Task: estimate the r2SCAN result for an O atom (bonded to 1 In, 1 Ga and 1 Zn; 3.59 Å from the defect) at an O vacancy (charge 0; the missing O was bonded to 3 In and 1 Zn; nearest metals Zn at 1.7 Å, In at 1.8 Å, In at 2.6 Å, In at 3.1 Å and In at 3.3 Å) in amorphous InGaZnO4 quenched at 3 K/ps (remark: not checked against measurements; a learned potential made the glass; with the core hole its sign may differ).
Answer: initial-state ΔBE(O 1s) vs. the O mean in the defect-free film -0.24 eV and initial-state chemical shift of the O 1s XPS binding energy from the same atom's defect-free value -0.20 eV

Task: estimate the HSE06 ΔSCF on r2SCAN+rVV10 geometries result for a C atom (bonded to H, 2 C and Ga; one of 3 alike) of gaseous triisopropylgallium (Ga(iPr)3) (molecule in vacuo) (remark: its lab check passed, but lacked some of these elements).
Answer: C 1s CEBE (vs. vacuum, calibrated to one measured line) 289.48 eV and C 1s CLS relative to C coordinated to 4 H in an isolated CH4 molecule -1.36 eV

Q: What does r2SCAN ΔSCF on r2SCAN+rVV10 geometries give for a C atom (in C5H7O2; bonded to H and 2 C) of reacted acetylacetone (enol) (split into C5H7O2 (on Ga) and H (on O)) on beta-Ga2O3 (010) (clean surface) (surface concentration Γ = 0.73 nm⁻²) (remark: its lab check passed, but had no case like this; the surface is metastable, as it has a lower form; other products may be lower)?
A: The C 1s XPS binding energy referred to the vacuum level of the surface before adsorption and calibrated to a single measured peak is 290.63 eV.

Task: estimate the RPBE at r2SCAN's lattice result for interstitial O in α-quartz SiO2 (P3221) (charge 0, C1 symmetry).
Answer: O–O bond length at the defect 1.494 Å